[HSE] stibnite Sb2S3 [Pnma], Bi on S's site, on the 4c site with 3 Sb neighbours at a mean 2.75 Å, with the pure elements as reservoirs (remark: a lower state may be missing; not checked against measurements): E_form (EF at midgap) = 1.44 eV, stable charge state q at midgap EF = 1 e, formation energy in the +1 charge state with the Fermi level at the valence band maximum = 0.52 eV
[LDA] rutile TiO2 with 2 In for Ti and 1 O vacancy in 16 formula units, lowest arrangement found, stress-free, space group P1, the ideal rutile cell's axes a ≤ b, single domain at 0 K and fixed strain (remark: the same calculation in r2SCAN+rVV10 missed its lab check; the rutile cell can't hold a distortion that may lower it; undoped rutile TiO2 comes out much too soft): smallest eigenvalue of the static dielectric tensor = 38.7, middle eigenvalue of ε_static = 76.1, ε_static (largest eigenvalue) = 157
[r²SCAN] 4H-SiC [P63mc], Sc replacing Si paired with vanadium replacing Si, both defects at cubic (k) sites of the Si sublattice, net magnetic moment 1 μB when the charge is -1 and 2 μB when it is -2 (remark: the pair isn't bound at some charges; such values missed their lab check): E(q = -1, Req of q = -2) − E(q = -1, Req of q = -1) = 0.35 eV, S (q = -1, from the q = -2 geometry) = 4.5, effective vibrational energy ħΩ of the charge -1 state along the -1/-2 configuration coordinate = 69 meV, E(q = -2, Req of q = -1) − E(q = -2, Req of q = -2) = 0.34 eV, S (q = -2, from the q = -1 geometry) = 4.5, effective vibrational energy ħΩ of the charge -2 state along the -1/-2 configuration coordinate = 66 meV
[r²SCAN] Ru [P63/mmc], C-Cl pair (interstitial C and Cl off-centre on a vacant Ru site), supercell size: 96 sites: d(C–Cl) in the lowest-energy structure found = 2.46 Å
[HSE06 ΔSCF on r2SCAN+rVV10 geometries] hydroxyl-covered anatase TiO2(001) with a terminal OH density of 4.7 × 10¹⁴ cm⁻², surface O atom (bonded to Ti, and to Ti of the adsorbate; accepting an H bond from O; 0.1 Å below the adsorbate-free surface's top heavy atom; one of 2 alike) beside the adsorbed product of the step O-H* + O-Ti(NEtMe)3* → (O)2Ti(NEtMe)2* + HNEtMe (earlier: Ti(NEtMe)4 binds at O-H and loses NEtMe as HNEtMe), adsorbed at an areal density of 0.78/nm² (remark: its lab check passed, but had no case like this; the real surface's full reconstruction is left out; the product may have lower forms): O 1s BE (vs. E_vac of the adsorbate-free surface, one-point calibration to experiment) = 535.81 eV, oxygen 1s core-electron binding energy shift (ΔCEBE) from the same level in the substrate = 0.05 eV
[HSE] a-HfO2/a-InGaZn4O7 stack, added In atom (bonded to 5 O at 2.02 to 2.22 Å; 0.6 Å into the amorphous HfO2 from the interface) at In on Hf's site (charge +1; 0.6 Å into the amorphous HfO2 from the interface) in a stack (remark: one small model of the interface; includes a wider rearrangement of the stack): IAO-derived net atomic charge q(In) in the ground state = 1.14 e
[TASK] near-interface Ti_Ga in an a-HfO2/a-InGaZnO4 stack, 2.9 Å into the a-InGaZnO4 from interface 1 (remark: one site in one model; shallow levels aren't counted): stable charge state across the a-InGaZnO4 band gap = 1 e
[ωB97M-V/SMD//B3LYP-D4] the aqueous cleavage of the Hf-N bond of Hf(OH)3-NH2 (a cluster model of the oxidised surface of a nitride of Hf) by H2O2 (keeping its O-O bond), 3 further explicit waters, etchant at 1 mol/L, a path on which the metal first binds the new group (remark: this method missed its lab check; includes the metal's uptake of water; the metal may hold too few waters): electronic energy of the third intermediate relative to the separated reactants, with the bond whole and a new group other than water on the metal = -206.8 kJ mol⁻¹, E_elec rel. to isolated reactants (TS4, Hf-N breaking) = -153.9 kJ mol⁻¹, E_elec(PC) rel. to isolated reactants = -188.5 kJ mol⁻¹
[HSE] rhombohedral LaAlO3 [R-3c], Mg replacing Al (MgAl), total magnetization (μB): 2 for q = +1, 1 for q = 0 (remark: such energies were too low in their lab check): vertical PL energy, conduction band electron captured by the defect at q = +1 = 4.00 eV, vertical photoionization energy for hole emission from charge state +1 = 1.46 eV
[r²SCAN] In diffusion along the Σ11 (113)[1-10] symmetric tilt grain boundary in fcc Ir (remark: this method missed its lab check): sum of migration energy along [1-10] and any defect formation energy = 2.71 eV, sum of migration energy along [33-2] and any defect formation energy = 3.62 eV, minimum activation energy over directions, referenced to bulk diffusion = -1.23 eV, Qgb,min − Q_bulk + E_seg = -1.69 eV
[ωB97M-V/SMD//B3LYP-D4] third transition state in the aqueous cleavage of the Si-N bond of SiF2-NH in the ring SiF2NH(SiH2NH)3 (a cluster model of silicon nitride) by OH⁻, 3 further explicit waters, etchant at 1 mol/L, associative path; at this point: H transfer: Wiberg index of the scissile Si–N bond to the leaving group = 0.55, central Si atomic charge (IAO) = 1.87 e, IAO atomic charge on the departing N atom = -1.03 e
[r2SCAN on HSE06 geometries] hexagonal BN, B-on-N antisite (BN), at the measured lattice, charge +1, spin 1/2, about C1 symmetry, nucleus: B with 2 N at 1.41 to 1.44 Å and 1 B at 1.83 Å, 1.83 Å from the atom with the most spin (remark: the state is in doubt; in a test radical the isotropic part was over 25% off the all-electron value): isotropic ¹¹B hyperfine coupling constant = 125 MHz, A_dip(¹¹B) (A∥ = A_iso + 2A_dip) = 17.1 MHz
[GGA-PBEsol] ZrO2(-111) (monoclinic, clean surface), band of the rock of CH3 bonded to N (mixed with the antisymmetric N-C stretch of CH3 bonded to N; the 2nd highest in wavenumber of 3 such; 3 modes per cell) at the reacting site after the step SiMe3(NMe2) → SiMe3* + NMe2*, 1.3 nm² supercell (remark: such values missed their lab check in r2SCAN+rVV10; the product may have lower forms): intensity-weighted mean harmonic frequency = 1097 cm⁻¹
[HSE] a Ga vacancy near the interface of SiO2 on the polar faces of Al0.25Ga0.75N, 5.8 Å into the Al0.25Ga0.75N from interface 1, the metal face, (0001), of Al0.25Ga0.75N against SiO2, at a site bonded to 4 N (remark: one site in one model; the defect moves or rebonds away from this site; a broken-symmetry spin state; this method missed its lab check): effective Hubbard correlation energy U of the defect at charge +1 = 0.05 eV
[LAK on r2SCAN geometries] F-43m AlAs with [Te_As] = 1.4×10²¹ cm⁻³ (6.25% of As sites), neutral dopants arranged periodically, fixed undoped r2SCAN cell, without spin-orbit interaction (remark: not checked against measurements): impurity scattering potential for electrons (rms matrix element times cell volume) at q = 1.11 Å⁻¹ and 0.00 eV from the conduction band edge = 73 eV Å³
[RPBE on r2SCAN geometries] TiAl3 [I4/mmm], dissolved Bi, chemical-potential range limited by precipitation of the pure elements or by vacancies forming spontaneously, without other compounds as competing phases (remark: the same calculation in r2SCAN missed its lab check; this route is in doubt): equilibrium activation energy Q for diffusion via Al vacancies in the Ti-rich limit, measured from its lowest-energy site = 2.24 eV, equilibrium activation energy Q for diffusion via Al vacancies in the Al-rich limit, measured from its lowest-energy site = 2.76 eV
[r2SCAN ΔSCF] α-quartz SiO2 [P3221], S replacing O paired with Zr replacing Si (SO–ZrSi), charge +2, atom: S with 1 O at 1.78 Å, 1 Si at 2.15 Å and 1 Zr at 3.02 Å, part of the defect (remark: such values missed their lab check, which had only other elements): S 2p core-level shift with respect to S_O in the 0 charge state = 3.60 eV, initial-state term of ΔEB(S 2p) (reference: S on the O site, defect charge 0) = 3.66 eV, final-state contribution to the S 2p core-level shift relative to S on the O site in charge state 0 = -0.06 eV
[r²SCAN] non-crystalline In-Zn oxide of metal composition In:Zn = 1:2, In atom (with a share of the trapped electrons; neighbours O at 2.13, 2.15, 2.31 and 2.49 Å; nearest metal Zn at 2.71 Å; 1.71 Å from the defect) at an O vacancy with one H 3.9 Å away (charge -1; as H on metal; the missing O was bonded to 1 In and 3 Zn; the metals nearest to the vacant site are In at 1.7 Å, Zn at 1.8 Å, In at 2.4 Å, In at 2.5 Å and Zn at 3.2 Å) (remark: a learned potential made the glass; it may ionize in a larger cell; metals trap two of the electrons, and in HSE06 such forms are almost never as stable as charge +1; includes a lasting rearrangement of the glass): increase in s-electron count within the atomic sphere relative to the same atom without the defect = 0.17
[TASK on r2SCAN geometries] AlN (P63mc) with As on 2.78% of the N sites (1.3×10²¹ cm⁻³), periodic array of neutral dopants, at the undoped r2SCAN lattice, no spin-orbit coupling (remark: not checked against measurements): free-carrier-to-dopant ratio n_free/N_dop (carriers in host bands) = 0.00
[RPBE on r2SCAN geometries] Ta-site La in amorphous Ta50C25N25, arithmetic mean over sites (remark: not checked against measurements; a learned potential made the glass; only 1 site gave a value; sites were chosen for an easy hop of the host's atom): barrier to jump into a neighbouring Ta vacancy = 1.03 eV
[DD-r2SCAN] HfZrO4 [Pc], Sb on Hf's site, net spin 1 μB at charge -2 and 0 μB at charge -3, in a metastable form at charge -2 (remark: one charge is never the lowest (negative U); the same atoms are lower as another defect; the host also self-traps holes; such values missed their lab check): photoluminescence linewidth at 0 K for recombination of a valence-band hole with the defect in charge state -3 = 0.42 eV
[ωB97M-V/SMD//B3LYP-D4] aq. Br2 oxidation of Ga(OH)2(H2O)-PH2 (Ga-P bond, GaP cluster model), extra explicit H2O: 3, etchant: 1 mol/L, reaction type: multistep oxidation (remark: this method missed its lab check; includes the metal's uptake of water; the metal may hold too few waters): Gibbs energy of the intermediate relative to the separated reactants (with the bond whole and no new group other than water on the metal after the oxidant has split, 25 °C) = -164.2 kJ/mol
[DD-RSH-CAM] MgAl2O4 spinel [Fd-3m], Be on Mg's site (remark: the carriers may be the host's own; a charge may not be stable): most positive thermodynamically stable charge state = 2 e
[optB88-vdW//rev-vdW-DF2] reaction SiH3N(CH3)2* → N(CH3)2* + SiH3* on Co/Si-terminated CoSi(100) precovered with 1.9 (EtCp) per nm², 1.56 nm² surface supercell (remark: the same calculation in rev-vdW-DF2 missed its lab check on clean surfaces' barriers; only an estimate, as no saddle converged; the clean surface's cell may differ in width): ΔΔE_TS (covered − clean, each vs. gas phase) = 0.31 eV
[TASK on r2SCAN geometries] F-43m ZnSe with [Cl_Se] = 1.4×10²¹ cm⁻³ (6.25% of Se sites), neutral dopants arranged periodically, fixed undoped r2SCAN cell, without spin-orbit interaction (remark: not checked against measurements): impurity scattering potential for electrons (rms matrix element times cell volume) at q = 1.11 Å⁻¹ and 1.25 eV from the conduction band edge = 40 eV Å³
[HISS] Si, substitutional Au impurity paired with a Si self-interstitial (Au_Si–Si_i), total magnetization (μB): 0 for q = +1, 1 for q = 0 (remark: it has rearranged away from the named sites; one charge is never the lowest (negative U); such values missed their lab check): vertical optical ionization energy, electron to the conduction band, initial charge state 0 = 0.33 eV, vertical emission energy for radiative capture of a hole by the defect in charge state 0 = 1.10 eV
[B3LYP-D4/C-PCM with no outer waters] [Mn(C6H4O2)2(H2O)]²⁻ dianion in the aqueous phase, distorted trigonal bipyramidal, sextet, ligand bound by 4 phenolic O; ligand, in any protonation state: catecholate: distance from the most positive H to its bonded O atom = 0.970 Å, ZPVE = 511.6 kJ mol⁻¹, number of atoms directly bonded to the manganese atom = 5
[G0W0@ωB97X-D3(BJ)//ωB97X-D3(BJ)] gaseous Mo(O2CH), name: (formato)molybdenum (remark: not checked against measurements): negative of the energy of occupied level 1 relative to vacuum, counted from the highest, degenerate levels grouped = 7.6 eV, negative of the energy of occupied level 2 relative to vacuum, counted from the highest, degenerate levels grouped = 8.7 eV, negative of the energy of occupied level 3 relative to vacuum, counted from the highest, degenerate levels grouped = 8.9 eV, negative of the energy of occupied level 4 relative to vacuum, counted from the highest, degenerate levels grouped = 10.6 eV, negative of the energy of occupied level 5 relative to vacuum, counted from the highest, degenerate levels grouped = 11.0 eV, negative of the energy of occupied level 6 relative to vacuum, counted from the highest, degenerate levels grouped = 11.4 eV
[r2SCAN molecular dynamics] rearranged form of amorphous HfO2 with F, then modified (added HF: 1.7 per nm²), recoil ejection of H2O from the surface, kick along the outward normal to the group H2O as a whole, which has 1 O-Hf bond to the surface and whose O lies 0.58 Å below the highest atom, 1.19 nm² cell at 0 K (remark: not checked against measurements; may be off, as the trajectory didn't conserve energy well; a learned potential made the glass; the threshold for a recoil of one of its atoms alone could be quite different): threshold energy for recoil ejection = 1.64 eV, recoil threshold in units of the frozen-atom removal energy = 0.92
[harmonic transition-state theory on rev-vdW-DF2] reaction TiCpCl3* → TiCpCl2* + Cl* on Si-terminated C54-TiSi2(111) precovered with 8.8 Si per nm², 1.36 nm² surface supercell (remark: this method missed its lab check on clean surfaces' barriers; may be too fast, as any rise to the separated fragments isn't counted): log10(kf/s⁻¹) at 200 °C = 8.7, log10(kf/s⁻¹) at 300 °C = 9.3, log10(kf/s⁻¹) at 400 °C = 9.7, log10 of the reaction probability per gas-surface collision at 300 °C = -3.2
[r²SCAN] MoP [P-6m2], interstitial Cl atom (Cl_i), ground-state configuration, Cl adjacent to 3 Mo and 6 P, Cl2 gas as the Cl reservoir (remark: not checked against measurements): solution energy E_sol excluding zero-point energy = 6.42 eV, zero-point-corrected energy of solution ΔE_sol = 6.48 eV
[r²SCAN] AlN (P63mc) with Te on 1.39% of the N sites (6.7×10²⁰ cm⁻³), periodic array of neutral dopants, at the undoped r2SCAN lattice, site symmetry m, no spin-orbit coupling (remark: not checked against measurements; the valence band edge is ill-defined): doping-induced valence-band-edge shift ΔEv for the lowest split component (minority spin) = -0.106 eV, host VBM character of the lowest VBM-derived minority-spin level = 78 %, change in energy with doping of the next-to-lowest level split from the top of the valence band, for minority spin = 0.524 eV, minority-spin spectral weight of the second-lowest level of the split valence band edge = 17 %